DFT results

Al₂PdY (010) surface (No. 63), top layer Y, then 2 Al
functional: DFT (r2SCAN)
surface energy: 1.3 J/m2

NbSiP (P4/nmm), (001) surface, ending in P over Nb
functional: DFT (r2SCAN)
surface energy: 1.2 J/m2